Simulation summary

| Formula | Case | Functional | Remark | Result |
|---|---|---|---|---|
| a-Ga-Zn-O (cation ratio Ga:Zn = 5:1) | O atom (bonded to 3 Ga at 1.81 to 2.23 Å), pristine, quenched model 6 | LAK on r2SCAN geometries | such values missed their lab check; a learned potential made the glass | ¹⁷O quadrupole coupling C_Q (eQV_zz/h) 5.04 MHz |
| amorphous In-Zn oxide (In:Zn = 2:1) | O atom (bonded to 2 In and 2 Zn at 2.02 to 2.19 Å), defect-free, quenched sample 6 | LAK on r2SCAN geometries | such values missed their lab check; a learned potential made the glass | ¹⁷O quadrupole coupling C_Q (eQV_zz/h) -1.46 MHz |
| amorphous oxide with a metal composition of In:Ga:Zn = 3:2:1 | O atom (bonded to 1 In and 2 Ga at 1.83 to 2.11 Å), pristine, quenched model 8 | LAK on r2SCAN geometries | such values missed their lab check; a learned potential made the glass | ¹⁷O quadrupole coupling C_Q (eQV_zz/h) 5.12 MHz |
| amorphous oxide with a metal composition of In:Ga:Zn = 1:4:1 | O atom (bonded to 1 In and 3 Ga; 3.33 Å from the defect) at interstitial H (charge +1; as a hydroxyl; nearest metals Zn at 2.4 Å, Ga at 2.6 Å, In at 2.7 Å, Ga at 2.9 Å and Ga at 3.3 Å) | HSE06 on r2SCAN geometries | such values missed their lab check; a learned potential made the glass | ¹⁷O quadrupole coupling C_Q (eQV_zz/h) -1.96 MHz |
| amorphous oxide with a metal composition of In:Ga:Zn = 2:3:1 | O atom (bonded to 3 Ga and 1 Zn; to 3 Ga without the defect; 2.72 Å from the defect) at an O vacancy (charge +2; the missing O was bonded to 1 In, 1 Ga and 1 Zn; nearest metals Zn at 2.3 Å, In at 2.4 Å, Ga at 2.6 Å, In at 3.0 Å and In at 3.2 Å) | HSE06 on r2SCAN geometries | such values missed their lab check; a learned potential made the glass; includes a lasting rearrangement of the glass; the sign means little, as η is near 1 | ¹⁷O quadrupole coupling C_Q (eQV_zz/h) -1.95 MHz |
| a-In-Zn-O (cation ratio In:Zn = 1:2) | O atom (bonded to 1 In and 3 Zn; 3.39 Å from the defect) at interstitial H (charge +1; as a hydroxyl; nearest metals Zn at 2.2 Å, Zn at 2.5 Å, In at 2.6 Å, In at 2.6 Å and In at 2.8 Å) | HSE06 on r2SCAN geometries | such values missed their lab check; a learned potential made the glass | ¹⁷O quadrupole coupling C_Q (eQV_zz/h) 1.94 MHz |
| a-In-Ga-O (cation ratio In:Ga = 1:1) | O atom (bonded to 3 In; 3.08 Å from the defect) at an O vacancy holding two H (charge 0; as two H on metals; the missing O was bonded to 2 In and 1 Ga; nearest metals Ga at 1.7 Å, In at 2.2 Å, In at 2.2 Å, In at 3.6 Å and Ga at 3.7 Å) | r2SCAN | such values missed their lab check; a learned potential made the glass | ¹⁷O quadrupole coupling C_Q (eQV_zz/h) 5.86 MHz; asymmetry parameter η of the electric field gradient tensor 0.34 |
| a-In-Zn-O (cation ratio In:Zn = 5:1) | O atom (neighbours In at 2.12 Å (which has 6 O), In at 2.17 Å (5 O), In at 2.17 Å (5 O), In at 2.43 Å (6 O); 3.64 Å from the defect) at an O vacancy holding one H (charge +1; as H on metal; the missing O was bonded to 3 In; nearest metals In at 1.9 Å, In at 2.0 Å, In at 2.1 Å, Zn at 3.5 Å and In at 3.5 Å) | LAK on r2SCAN geometries | such values missed their lab check; a learned potential made the glass | ¹⁷O quadrupole coupling C_Q (eQV_zz/h) 2.77 MHz; asymmetry parameter η of the electric field gradient tensor 0.79 |
| amorphous oxide with a metal composition of In:Ga:Zn = 1:2:1 | O atom (bonded to 1 In and 2 Ga; 3.12 Å from the defect) at an O vacancy holding one H (charge -1; as H on metal; the missing O was bonded to 1 In, 1 Ga and 1 Zn; nearest metals In at 1.6 Å, Zn at 1.9 Å, Ga at 2.1 Å, Ga at 3.1 Å and Ga at 3.3 Å) | r2SCAN | such values missed their lab check; a learned potential made the glass; it may ionize in a larger cell; metals trap two of the electrons, and in HSE06 such forms are almost never as stable as charge +1; includes a lasting rearrangement of the glass | ¹⁷O quadrupole coupling C_Q (eQV_zz/h) 5.18 MHz; asymmetry parameter η of the electric field gradient tensor 0.59 |
| a-Ga-Zn-O (cation ratio Ga:Zn = 1:5) | O atom (bonded to 1 Ga and 3 Zn at 1.83 to 2.34 Å), pristine, quenched model 4 | r2SCAN with semicore states | such values missed their lab check; a learned potential made the glass | ¹⁷O quadrupole coupling C_Q (eQV_zz/h) 3.43 MHz |
| amorphous oxide with a metal composition of In:Ga:Zn = 3:1:2 | O atom (bonded to 3 In and 1 Zn; 3.08 Å from the defect) at an O vacancy holding two H (charge 0; as two H on metals; the missing O was bonded to 2 In, 1 Ga and 1 Zn; nearest metals In at 2.0 Å, In at 2.2 Å, Ga at 2.3 Å, Zn at 2.8 Å and Ga at 3.3 Å) | r2SCAN | such values missed their lab check; a learned potential made the glass; includes a lasting rearrangement of the glass | ¹⁷O quadrupole coupling C_Q (eQV_zz/h) 2.30 MHz; asymmetry parameter η of the electric field gradient tensor 0.58 |
| amorphous In-Zn oxide (In:Zn = 1:5) | O atom (bonded to 1 In and 4 Zn; 3.97 Å from the defect) at interstitial H (charge +1; as a hydroxyl; nearest metals Zn at 2.2 Å, Zn at 2.4 Å, Zn at 2.5 Å, Zn at 2.6 Å and Zn at 3.0 Å) | r2SCAN | such values missed their lab check; a learned potential made the glass; includes a lasting rearrangement of the glass | ¹⁷O quadrupole coupling C_Q (eQV_zz/h) -2.24 MHz; asymmetry parameter η of the electric field gradient tensor 0.67 |
| Ga2O3 with an amorphous structure | O atom (bonded to 3 Ga; 3.14 Å from the defect) at interstitial H (charge +1; as a hydroxyl; nearest metals Ga at 2.3 Å, Ga at 2.6 Å, Ga at 2.7 Å, Ga at 2.7 Å and Ga at 2.9 Å) | r2SCAN | such values missed their lab check; a learned potential made the glass | ¹⁷O quadrupole coupling C_Q (eQV_zz/h) 4.96 MHz; asymmetry parameter η of the electric field gradient tensor 0.85 |
| amorphous oxide with a metal composition of In:Ga:Zn = 2:1:3 | O atom (bonded to 2 Ga and 1 Zn at 1.84 to 2.15 Å), pristine, quenched model 3 | LAK on r2SCAN geometries | such values missed their lab check; a learned potential made the glass | ¹⁷O quadrupole coupling C_Q (eQV_zz/h) -4.12 MHz |
| amorphous oxide with a metal composition of In:Ga:Zn = 2:1:2 | O atom (bonded to 2 In and 1 Zn; to 2 In, 1 Ga and 1 Zn without the defect; 2.93 Å from the defect) at an O vacancy (charge 0; the missing O was bonded to 2 Ga and 1 Zn; nearest metals Ga at 1.3 Å, Zn at 1.9 Å, Ga at 2.7 Å, Zn at 2.8 Å and In at 3.4 Å) | HSE06 on r2SCAN geometries | such values missed their lab check; a learned potential made the glass; includes a lasting rearrangement of the glass | ¹⁷O quadrupole coupling C_Q (eQV_zz/h) 5.15 MHz |
| a-In-Ga-O (cation ratio In:Ga = 1:2) | O atom (bonded to 1 In and 2 Ga; 2.91 Å from the defect) (the higher in coupling of 2 such) at an O vacancy (charge 0; the missing O was bonded to 1 In and 2 Ga; nearest metals Ga at 1.5 Å, In at 1.5 Å, Ga at 2.5 Å, Ga at 3.3 Å and In at 3.4 Å) | HSE06 on r2SCAN geometries | such values missed their lab check; a learned potential made the glass | ¹⁷O quadrupole coupling C_Q (eQV_zz/h) 5.71 MHz |